Simulation summary

Task: estimate the r²SCAN result for SrMnAuP (space group P4/nmm) (remark: metallic, and in good metals electrons carry most of the heat).
Answer: ratio of bulk to shear moduli (K/G) 1.89, speed of longitudinal sound waves 3.73 km/s, transverse speed of sound 2.08 km/s, Debye velocity 2.31 km/s, Debye temperature TD 247 K and lower limit of lattice thermal conductivity 0.56 W/m·K

Task: estimate the r2SCAN shifted to the HSE06 gap result for BiMg₂O₂(PO₄) (space group Pnma).
Answer: optical absorption edge at 1 μm⁻¹ (direct transitions only) 5.09 eV, calculated absorption onset energy minus bandgap 0.01 eV, optical absorption edge at 10 μm⁻¹ (direct transitions only) 6.24 eV, direct optical absorption coefficient α at λ = 589 nm 0.00 per μm and η_max of an ideal 0.5 μm thick solar cell (direct transitions only) 0.0 %

Task: estimate the r²SCAN result for Zr₂FePtSb₂ (space group I4̄2d).
Answer: electron effective mass for density of states calculations 3.9 m_0, electron effective density of states (Nc) at room temperature 1.9e+20 per cm³, ΔE to next CB 0.00 eV, hole effective mass 1.6 m_0, DOS effective mass m*_DOS (holes) 4.4 m_0 and effective density of states in the valence band at room temperature 2.3e+20 per cm³

Q: What does r2SCAN+rVV10 give for Sr₂RhAs₂ (space group C2/m)?
A: The interband ε2 at 3 eV is 7.1 and the interband ε2 at 5 eV is 6.4.

Q: What does r²SCAN give for SrWN₃ (space group C2/m)?
A: The energy separation between the two highest valence bands is 0.48 eV.

Task: estimate the r²SCAN result for MnTa₄Se₈ (space group F4̄3m).
Answer: calculated band gap 0.46 eV

Q: What does HSE06 give for Ni₃Pd₇ (space group C2/m)?
A: The calculated band gap is 0.00 eV.

Task: estimate the r²SCAN result for ScRh2Ge (space group I4/mmm).
Answer: reflectance at 450 nm 46 %, reflectance at 550 nm 47 %, reflectance at 633 nm 50 % and reflectance at 650 nm 51 %